First-principles data

| Formula | Space group | System | Functional | Remark | Result |
|---|---|---|---|---|---|
| Nb₃Mo₃Al₂C₄ | P3m1 | neutral carbon-site vacancy (site 4 of 4), 48 atoms per supercell, pure elements as reference | r²SCAN | - | defect formation energy 0.01 eV |
| Zr₃SSe₅ | P31m | 2D sheet, 1-layer | HSEsol | - | calculated band gap 1.25 eV |
| MgZr₃ | P4/mmm | - | r²SCAN | - | lattice constant a 3.156 Å; lattice constant c 9.279 Å |
| Mg₂Zr₆Co₅Ru₃ | Pm | - | r²SCAN | - | density 7.700 g/cm³; mean distance to the nearest neighbour 2.705 Å; lattice constant a 7.785 Å; lattice constant b 4.498 Å; lattice constant c 7.796 Å; β of the conventional cell 109.4 ° |
| ordered In₀.₅Ga₀.₅As₀.₂₅Sb₀.₇₅ | P3m1 | (112̄0) surface, 8.8 Å thin film | r²SCAN | - | surface energy 0.33 J/m2 |
| Pd₃ZnIn₂ | P4/mmm | (110) surface, 11.2 Å thin film | PBEsol | - | surface energy 1.05 J/m2 |
| Ta₄CoSi | I422 | (100) surface, 6.1 Å thin film | PBEsol+DMFT | - | largest lasting moment of a d shell in the paramagnet 0.149 μB; largest instantaneous moment of a d shell 1.442 μB; mass enhancement of the quasiparticles 1.057 |
| CoNi₃ | P6̄m2 | (112̄0) surface, 7.4 Å thin film | r²SCAN | doubtful: it includes the strain energy of another functional's geometry | surface energy 2.48 J/m2 |
| WPd₈ | I4/mmm | - | r²SCAN | - | volume 14.9 Å³/atom |
| GeSb₄STe₆ | P3̄m1 | - | HSE06 | - | calculated widest gap near the Fermi level 0.417 eV; calculated gap between filled and empty levels 0.417 eV |
| Hf₂Zr₂MoC₅ | R3m | neutral hafnium antisite on the zirconium site (site 1 of 2), supercell size: 30 atoms | rev-vdW-DF2 | doubtful: the cells may differ in a second way, such as a distortion that only some of them made, so their differences needn't come from the stated change | density of states within about 0.4 eV of the Fermi level 0.220 states/eV per atom |
| NbMo8 | I4/mmm | (110) surface, 6.7 Å film | r²SCAN+D3(BJ) | - | calculated band gap 0.00 eV |
| WSSe | - | antimony at the tungsten position (next to 4 S and 2 Se) in a sheet, 8.33% Sb doping | HSE06 | - | calculated widest gap near the Fermi level 0.705 eV; calculated gap between filled and empty levels 0.000 eV |
| ordered Sc₂Te₀.₅S₀.₅ | Imma | - | PBEsol | - | volume 22.2 Å³/atom |
| ordered Ga₀.₆₂₅Al₀.₃₇₅As₀.₂₅Sb₀.₇₅ | Pm | neutral antimony-site vacancy (site 4 of 6), 32 atoms per supercell, pure elements as reference | HSE06 | doubtful: it includes the strain energy of another functional's geometry | defect formation energy 3.31 eV |
| MgIrRhAl | F4̄3m | (110) surface, 10.7 Å thin film | HSE06 | doubtful: it includes the strain energy of another functional's geometry | surface energy 2.16 J/m2 |
| Be2Zr | P6/mmm | - | HSE06 | - | calculated band gap 0.00 eV |
| TiSnS2Se2 | Imm2 | - | optB88-vdW | - | density of states within about 0.4 eV of the Fermi level 0.292 states/eV per atom |
| ordered Ta₀.₆₂₅Nb₀.₃₇₅W | Cmm2 | hafnium at the tantalum position (site 5 of 5), 10% Hf doping | PBEsol | - | density of states within about 0.4 eV of the Fermi level 0.779 states/eV per atom |
| MgPt₄Ni₃Pd | Fmm2 | - | HSE06 | - | net moment 0.46 μB/atom |
| In₂Al₅P₅As₂ | R3m | neutral phosphorus self-interstitial, supercell size: 42 atoms | PBEsol | doubtful: it relaxed to a cell whose proportions differ from the given one's by over 8% | calculated widest gap near the Fermi level 0.304 eV; calculated gap between filled and empty levels 0.000 eV |
| Rb2KCu3P2 | R-3m | - | HSE06 | - | energy of formation -0.37 eV/atom |
| β-copper tetraborate | - | silicon at the boron position (site 2 of 2), substituted fraction x = 1/16 | SevenNet-l3i5 (machine-learned potential) | - | substitution energy -0.51 eV |
| Ba₂CuO₃ | Immm | (100) surface, 3.8 Å thin film | r²SCAN | doubtful | density of states within about 0.2 eV of the Fermi level 0.269 states/eV per atom |